crystal & case & method & remark & Ga 1s XPS binding energy shift (initial-state approximation) referenced to the mean of all Ga sites in the defect-free film [eV] & Ga 1s binding energy shift in the initial-state approximation, relative to the same atom without the defect [eV] \\
\hline
low-density a-InGaZnO$_4$ model with ρ = 4.75 g·cm⁻³ & Ga atom (bonded to 4 O; 2.78 Å from the defect) at an O vacancy holding two H (charge +2; as one H on metal and a hydroxyl; the missing O was bonded to 1 Ga and 2 Zn; nearest metals Ga at 1.8 Å, Zn at 2.5 Å, Zn at 2.8 Å, In at 3.1 Å and Ga at 3.7 Å) & r2SCAN & not checked against measurements; a learned potential made the glass; without the cell's charged background, about 0.2 eV higher per unit of positive charge; with the core hole its sign may differ & 0.00 & 0.22 \\